Computed values

orthorhombic ordered Sn0.5Ge0.5Se0.5Te0.5 [Pmc2_1], sheet, 1 layer; HSE06@PBE (remark: doubtful); conduction band minimum below the vacuum level 3.19 eV
Sn2PtS6 [P-3m1], neutral S-on-Sn antisite, 36-atom cell, from the pure elements; PBE+D3(BJ); formation energy E_f 2.73 eV